DFT-r2SCAN run on In-Ga-O in the amorphous phase (In:Ga at. ratio 1:1), O atom (bonded to 3 In; 3.16 Å from the defect) at an O vacancy holding one H (charge -1; as H on metal; the missing O was bonded to 1 In and 2 Ga; nearest metals Ga at 1.9 Å, Ga at 2.1 Å, In at 2.2 Å, In at 3.5 Å and Ga at 3.7 Å) (remark: not checked against measurements; a learned potential made the glass; metals trap two of the electrons, and in HSE06 such forms are almost never as stable as charge +1; without the cell's charged background, about 0.2 eV higher per unit of positive charge; with the core hole its sign may differ) finished: initial-state O 1s binding energy relative to the average for oxygen in the defect-free film = -0.35 eV, defect-induced initial-state shift in the O 1s binding energy of the same atom = 0.02 eV
DFT-r2SCAN run on amorphous multicomponent oxide with In, Ga and Zn cations in a mole ratio of 2:2:1, O atom (bonded to 1 In, 1 Ga and 2 Zn; 3.93 Å from the defect) at interstitial H (charge -1; as H on metal; nearest metals Zn at 1.6 Å, In at 2.3 Å, In at 2.6 Å, Ga at 3.4 Å and In at 3.6 Å) (remark: not checked against measurements; a learned potential made the glass; usually not the lowest form at this charge; without the cell's charged background, about 0.2 eV higher per unit of positive charge; with the core hole its sign may differ) finished: initial-state O 1s binding energy relative to the average for oxygen in the defect-free film = 0.05 eV, defect-induced initial-state shift in the O 1s binding energy of the same atom = 0.06 eV
DFT-r2SCAN run on amorphous multicomponent oxide with In, Ga and Zn cations in a mole ratio of 1:1:4, O atom (bonded to 1 In, 1 Ga and 1 Zn; 2.91 Å from the defect) at interstitial H (charge -1; as H on metal; nearest metals Ga at 1.5 Å, Ga at 2.3 Å, Zn at 2.5 Å, Zn at 3.0 Å and Ga at 3.1 Å) (remark: not checked against measurements; a learned potential made the glass; usually not the lowest form at this charge; without the cell's charged background, about 0.2 eV higher per unit of positive charge; with the core hole its sign may differ) finished: initial-state O 1s binding energy relative to the average for oxygen in the defect-free film = -0.05 eV, defect-induced initial-state shift in the O 1s binding energy of the same atom = -0.02 eV
DFT-r2SCAN run on amorphous multicomponent oxide with In, Ga and Zn cations in a mole ratio of 1:1:2, O atom (neighbours Ga at 1.84 Å (which has 4 O), Ga at 1.89 Å (5 O), Zn at 1.92 Å (5 O)), quenched sample no. 2, free of defects (remark: not checked against measurements; a learned potential made the glass) finished: initial-state O 1s binding energy relative to the average for oxygen in the defect-free film = -0.16 eV
DFT-r2SCAN run on amorphous multicomponent oxide with In, Ga and Zn cations in a mole ratio of 2:1:1, O atom (bonded to 2 In and 1 Ga; 3.44 Å from the defect) at an O vacancy holding one H (charge +1; as H on metal; the missing O was bonded to 3 In and 1 Ga; nearest metals In at 2.0 Å, Ga at 2.0 Å, In at 2.7 Å, In at 3.3 Å and Ga at 3.6 Å) (remark: not checked against measurements; a learned potential made the glass; without the cell's charged background, about 0.2 eV higher per unit of positive charge; with the core hole its sign may differ) finished: initial-state O 1s binding energy relative to the average for oxygen in the defect-free film = 0.01 eV, defect-induced initial-state shift in the O 1s binding energy of the same atom = 0.09 eV
DFT-r2SCAN run on amorphous In2O3, O atom (bonded to 4 In; 2.96 Å from the defect) at interstitial H (charge -1; as H on metal; nearest metals In at 1.7 Å, In at 2.0 Å, In at 3.0 Å, In at 3.1 Å and In at 3.1 Å) (remark: not checked against measurements; a learned potential made the glass; usually not the lowest form at this charge; includes a lasting rearrangement of the glass; without the cell's charged background, about 0.2 eV higher per unit of positive charge; with the core hole its sign may differ) finished: initial-state O 1s binding energy relative to the average for oxygen in the defect-free film = 0.06 eV, defect-induced initial-state shift in the O 1s binding energy of the same atom = -0.16 eV
DFT-r2SCAN run on Ga-Zn-O in the amorphous phase (Ga:Zn at. ratio 5:1), O atom (bonded to 2 Ga and 1 Zn; 3.15 Å from the defect) at an O vacancy (charge +2; the missing O was bonded to 3 Ga; nearest metals Ga at 2.3 Å, Ga at 2.3 Å, Ga at 2.6 Å, Ga at 2.8 Å and Ga at 3.5 Å) (remark: not checked against measurements; a learned potential made the glass; without the cell's charged background, about 0.2 eV higher per unit of positive charge; with the core hole its sign may differ) finished: initial-state O 1s binding energy relative to the average for oxygen in the defect-free film = -0.49 eV, defect-induced initial-state shift in the O 1s binding energy of the same atom = -0.29 eV
DFT-r2SCAN run on amorphous multicomponent oxide with In, Ga and Zn cations in a mole ratio of 3:1:1, O atom (bonded to 1 In and 2 Ga; 3.05 Å from the defect) at an O vacancy (charge 0; the missing O was bonded to 3 In; nearest metals In at 1.7 Å, In at 1.8 Å, In at 2.2 Å, In at 3.2 Å and Ga at 3.6 Å) (remark: not checked against measurements; a learned potential made the glass; with the core hole its sign may differ) finished: initial-state O 1s binding energy relative to the average for oxygen in the defect-free film = -0.07 eV, defect-induced initial-state shift in the O 1s binding energy of the same atom = 0.12 eV
DFT-r2SCAN run on amorphous multicomponent oxide with In, Ga and Zn cations in a mole ratio of 4:1:1, O atom (bonded to 2 In and 2 Zn; to 2 In and 1 Zn without the defect; 3.65 Å from the defect) at an O vacancy holding one H (charge -1; as H on metal; the missing O was bonded to 4 In; nearest metals Ga at 1.7 Å, In at 1.7 Å, In at 1.8 Å, In at 3.2 Å and Zn at 3.6 Å) (remark: not checked against measurements; a learned potential made the glass; it may ionize in a larger cell; metals trap two of the electrons, and in HSE06 such forms are almost never as stable as charge +1; without the cell's charged background, about 0.2 eV higher per unit of positive charge; with the core hole its sign may differ) finished: initial-state O 1s binding energy relative to the average for oxygen in the defect-free film = -0.01 eV, defect-induced initial-state shift in the O 1s binding energy of the same atom = 0.31 eV
DFT-r2SCAN run on low-density a-InGaZnO4 (ρ = 5.53 g/cm³), O atom (bonded to 2 In and 2 Ga; 2.85 Å from the defect) at an O vacancy holding one H (charge +1; as H on metal; the missing O was bonded to 2 In and 1 Zn; nearest metals In at 2.1 Å, In at 2.1 Å, Zn at 2.7 Å, Zn at 3.6 Å and Zn at 3.6 Å) (remark: not checked against measurements; a learned potential made the glass; without the cell's charged background, about 0.2 eV higher per unit of positive charge; with the core hole its sign may differ) finished: initial-state O 1s binding energy relative to the average for oxygen in the defect-free film = 0.06 eV, defect-induced initial-state shift in the O 1s binding energy of the same atom = 0.09 eV
DFT-r2SCAN run on amorphous multicomponent oxide with In, Ga and Zn cations in a mole ratio of 5:1:6, O atom (neighbours Zn at 1.96 Å (which has 4 O), Zn at 2.02 Å (4 O), In at 2.09 Å (4 O), Zn at 2.10 Å (4 O); 2.3 Å from the defect) at an O vacancy (charge 0; the missing O was bonded to 2 In and 2 Zn; nearest metals Zn at 2.1 Å, In at 2.3 Å, Zn at 2.3 Å, In at 2.5 Å and Zn at 2.9 Å) (remark: not checked against measurements; a learned potential made the glass; it may ionize in a larger cell; with the core hole its sign may differ) finished: initial-state O 1s binding energy relative to the average for oxygen in the defect-free film = 0.48 eV, defect-induced initial-state shift in the O 1s binding energy of the same atom = 0.75 eV
DFT-r2SCAN run on amorphous In-Ga-Zn oxide (In:Ga:Zn = 1:3:6), O atom (bonded to 2 Ga and 1 Zn; 3.93 Å from the defect) at an O vacancy holding one H (charge +1; as H on metal; the missing O was bonded to 1 Ga and 3 Zn; nearest metals Ga at 1.7 Å, Zn at 2.1 Å, Zn at 2.4 Å, Zn at 2.8 Å and Zn at 3.3 Å) (remark: not checked against measurements; a learned potential made the glass; without the cell's charged background, about 0.2 eV higher per unit of positive charge; with the core hole its sign may differ) finished: initial-state O 1s binding energy relative to the average for oxygen in the defect-free film = -0.29 eV, defect-induced initial-state shift in the O 1s binding energy of the same atom = -0.02 eV
DFT-r2SCAN run on amorphous In-Zn oxide (In:Zn = 1:3), O atom (bonded to 1 In and 3 Zn; to 1 In and 4 Zn without the defect; 3.29 Å from the defect) at an O vacancy holding two H (charge 0; as two H on metals; the missing O was bonded to 1 In and 3 Zn; nearest metals Zn at 1.9 Å, Zn at 2.1 Å, Zn at 2.2 Å, In at 2.3 Å and Zn at 3.0 Å) (remark: not checked against measurements; a learned potential made the glass; with the core hole its sign may differ) finished: initial-state O 1s binding energy relative to the average for oxygen in the defect-free film = -0.48 eV, defect-induced initial-state shift in the O 1s binding energy of the same atom = 0.01 eV
DFT-r2SCAN run on amorphous multicomponent oxide with In, Ga and Zn cations in a mole ratio of 4:2:3, O atom (bonded to 3 In and 1 Ga; 3.65 Å from the defect) at an O vacancy holding two H (charge +2; as one H on metal and a hydroxyl; the missing O was bonded to 3 In; nearest metals In at 2.1 Å, In at 2.5 Å, Zn at 2.8 Å, In at 2.9 Å and Zn at 3.4 Å) (remark: not checked against measurements; a learned potential made the glass; without the cell's charged background, about 0.2 eV higher per unit of positive charge; with the core hole its sign may differ) finished: initial-state O 1s binding energy relative to the average for oxygen in the defect-free film = 0.06 eV, defect-induced initial-state shift in the O 1s binding energy of the same atom = -0.21 eV
DFT-r2SCAN run on amorphous multicomponent oxide with In, Ga and Zn cations in a mole ratio of 3:1:2, O atom (neighbours Ga at 1.82 Å (which has 4 O), In at 2.12 Å (5 O), In at 2.20 Å (6 O); 3.98 Å from the defect) at interstitial H (charge -1; as H on metal; nearest metals In at 1.8 Å, In at 2.0 Å, In at 2.8 Å, In at 3.0 Å and In at 3.4 Å) (remark: not checked against measurements; a learned potential made the glass; usually not the lowest form at this charge; includes a lasting rearrangement of the glass; without the cell's charged background, about 0.2 eV higher per unit of positive charge; with the core hole its sign may differ) finished: initial-state O 1s binding energy relative to the average for oxygen in the defect-free film = -0.12 eV, defect-induced initial-state shift in the O 1s binding energy of the same atom = -0.62 eV
DFT-r2SCAN run on amorphous In-Ga oxide (In:Ga = 3:1), O atom (neighbours In at 2.12 Å (which has 5 O), In at 2.14 Å (5 O), In at 2.16 Å (6 O), In at 2.34 Å (7 O)), defect-free, quenched sample 1 (remark: not checked against measurements; a learned potential made the glass) finished: initial-state O 1s binding energy relative to the average for oxygen in the defect-free film = -0.09 eV
DFT-r2SCAN run on amorphous multicomponent oxide with In, Ga and Zn cations in a mole ratio of 2:1:2, O atom (bonded to 1 In, 1 Ga and 1 Zn; 3.58 Å from the defect) at an O vacancy (charge +2; the missing O was bonded to 3 In; nearest metals In at 2.5 Å, In at 2.5 Å, In at 2.5 Å, In at 3.3 Å and Zn at 3.4 Å) (remark: not checked against measurements; a learned potential made the glass; includes a lasting rearrangement of the glass; without the cell's charged background, about 0.2 eV higher per unit of positive charge; with the core hole its sign may differ) finished: initial-state O 1s binding energy relative to the average for oxygen in the defect-free film = 0.36 eV, defect-induced initial-state shift in the O 1s binding energy of the same atom = -0.05 eV
DFT-r2SCAN run on amorphous In-Ga-Zn oxide (In:Ga:Zn = 1:2:1), O atom (bonded to 2 In and 2 Ga; to 2 In and 1 Ga without the defect; 1.76 Å from the defect) at interstitial H (charge -1; as a hydroxyl; nearest metals In at 2.5 Å, In at 2.6 Å, In at 2.6 Å, Ga at 2.9 Å and In at 3.0 Å) (remark: not checked against measurements; a learned potential made the glass; it may ionize in a larger cell; metals trap two of the electrons, and in HSE06 such forms are almost never as stable as charge +1; includes a lasting rearrangement of the glass; without the cell's charged background, about 0.2 eV higher per unit of positive charge; with the core hole its sign may differ) finished: initial-state O 1s binding energy relative to the average for oxygen in the defect-free film = -0.08 eV, defect-induced initial-state shift in the O 1s binding energy of the same atom = 0.25 eV
DFT-r2SCAN run on amorphous multicomponent oxide with In, Ga and Zn cations in a mole ratio of 5:1:3, O atom (bonded to 2 In and 2 Zn; 2.49 Å from the defect) at an O vacancy (charge +2; the missing O was bonded to 2 In and 2 Zn; nearest metals In at 2.4 Å, Zn at 2.5 Å, Zn at 2.5 Å, In at 2.7 Å and Zn at 3.0 Å) (remark: not checked against measurements; a learned potential made the glass; without the cell's charged background, about 0.2 eV higher per unit of positive charge; with the core hole its sign may differ) finished: initial-state O 1s binding energy relative to the average for oxygen in the defect-free film = 0.68 eV, defect-induced initial-state shift in the O 1s binding energy of the same atom = 0.73 eV
DFT-r2SCAN run on In-Ga-O in the amorphous phase (In:Ga at. ratio 1:5), O atom (bonded to 4 Ga; to 3 Ga without the defect; 4.00 Å from the defect) at an O vacancy holding one H (charge -1; as H on metal; the missing O was bonded to 3 Ga; nearest metals Ga at 1.6 Å, In at 1.8 Å, Ga at 2.1 Å, Ga at 3.1 Å and Ga at 3.4 Å) (remark: not checked against measurements; a learned potential made the glass; metals trap two of the electrons, and in HSE06 such forms are almost never as stable as charge +1; without the cell's charged background, about 0.2 eV higher per unit of positive charge; with the core hole its sign may differ) finished: initial-state O 1s binding energy relative to the average for oxygen in the defect-free film = 0.41 eV, defect-induced initial-state shift in the O 1s binding energy of the same atom = 0.51 eV
DFT-r2SCAN run on amorphous Ga-Zn oxide (Ga:Zn = 1:2), O atom (neighbours Ga at 1.86 Å (which has 4 O), Zn at 1.97 Å (4 O), Zn at 2.01 Å (4 O), Zn at 2.34 Å (4 O); 1.54 Å from the defect) at an O vacancy (charge +2; the missing O was bonded to 2 Ga and 2 Zn; nearest metals Zn at 1.6 Å, Zn at 2.1 Å, Ga at 2.4 Å, Ga at 2.9 Å and Zn at 3.1 Å) (remark: not checked against measurements; a learned potential made the glass; includes a lasting rearrangement of the glass; without the cell's charged background, about 0.2 eV higher per unit of positive charge; with the core hole its sign may differ) finished: initial-state O 1s binding energy relative to the average for oxygen in the defect-free film = 0.70 eV, defect-induced initial-state shift in the O 1s binding energy of the same atom = 0.88 eV
DFT-r2SCAN run on Ga2O3 with an amorphous structure, O atom (neighbours Ga at 1.83 Å (which has 4 O), Ga at 1.87 Å (4 O), Ga at 1.92 Å (5 O)), quenched sample no. 2, free of defects (remark: not checked against measurements; a learned potential made the glass) finished: initial-state O 1s binding energy relative to the average for oxygen in the defect-free film = -0.16 eV
DFT-r2SCAN run on amorphous Ga-Zn oxide (Ga:Zn = 1:5), O atom (neighbours Ga at 1.88 Å (which has 4 O), Zn at 1.98 Å (4 O), Zn at 2.01 Å (5 O); 2.98 Å from the defect) at an O vacancy holding one H (charge +1; as H on metal; the missing O was bonded to 2 Ga and 1 Zn; nearest metals Ga at 1.7 Å, Zn at 1.8 Å, Ga at 3.0 Å, Zn at 3.5 Å and Zn at 3.5 Å) (remark: not checked against measurements; a learned potential made the glass; includes a lasting rearrangement of the glass; without the cell's charged background, about 0.2 eV higher per unit of positive charge; with the core hole its sign may differ) finished: initial-state O 1s binding energy relative to the average for oxygen in the defect-free film = -0.37 eV, defect-induced initial-state shift in the O 1s binding energy of the same atom = -0.60 eV
DFT-r2SCAN run on Ga-Zn-O in the amorphous phase (Ga:Zn at. ratio 2:1), O atom (bonded to 3 Zn; to 1 Ga and 3 Zn without the defect; 2.40 Å from the defect) at an O vacancy (charge +2; the missing O was bonded to 2 Ga and 2 Zn; nearest metals Ga at 1.8 Å, Zn at 2.3 Å, Zn at 2.6 Å, Ga at 2.6 Å and Zn at 3.0 Å) (remark: not checked against measurements; a learned potential made the glass; includes a lasting rearrangement of the glass; without the cell's charged background, about 0.2 eV higher per unit of positive charge; with the core hole its sign may differ) finished: initial-state O 1s binding energy relative to the average for oxygen in the defect-free film = -0.89 eV, defect-induced initial-state shift in the O 1s binding energy of the same atom = -0.27 eV